Simulation summary

We ran r2SCAN on Sr₂In₇Sn in P-4m2 and found that its calculated E_gap with SO coupling is 0.00 eV.
We ran r2SCAN on Rh₄Pd₅Ge₄ in I4/m and found that its absorption cross section per particle volume (C_abs/V) for a small sphere immersed in water, 400 to 700 nm is 16 μm²/μm³ and its absorption cross section per particle volume (C_abs/V) for a small sphere immersed in water, 700 to 1350 nm is 5.4 μm²/μm³.
We ran r2SCAN+rVV10 on La₂SnTe₄ in C2/m and found that its V/N is 38.6 Å^3/atom.
When LuCuO₂ in R-3m is calculated with HSE06, the calculated smallest direct band-gap energy Eg,dir is 4.08 eV and the calculated E_gap with SO coupling is 3.89 eV.
When FrPaCl₆ in R-3m is calculated with r2SCAN+rVV10 shifted to the HSE06 gap, the direct absorption edge (α = 1 μm⁻¹) is 4.47 eV, the calculated onset–gap separation (E_onset − E_gap) is 0.29 eV, the direct absorption edge (α = 10 μm⁻¹) is 4.53 eV, the α at 589 nm (direct transitions only) is 0.00 per μm and the η_max of an ideal 0.5 μm thick solar cell (direct transitions only) is 0.0 %.
When TlAgS in Pnma is calculated with r2SCAN, the electric field gradient (EFG) Vzz at thallium nuclei is -4.86 ×10²¹ V/m², the (Vxx − Vyy)/Vzz at the Tl site is 0.06, the electric field gradient (EFG) Vzz at silver nuclei is 17.8 ×10²¹ V/m², the (Vxx − Vyy)/Vzz at the Ag site is 0.04, the electric field gradient (EFG) Vzz at sulfur nuclei is -5.16 ×10²¹ V/m² and the (Vxx − Vyy)/Vzz at the S site is 0.30.
When Sr₂PdPt₃Zn₄ in P-4m2 is calculated with r2SCAN, the L* value is 83, the a* value is 0.00, the b* is 10 and the chroma (C*ab) is 10.
When C₁₄H₁₂BBrF₄O₂ in P-1 is calculated with r2SCAN+rVV10, the Bader partial charge averaged over C sites is 0.12 e, the Bader partial charge averaged over H sites is 0.10 e, the Bader partial charge averaged over B sites is 2.51 e, the Bader partial charge averaged over O sites is -1.18 e, the Bader partial charge averaged over Br sites is 0.41 e and the Bader partial charge averaged over F sites is -0.87 e.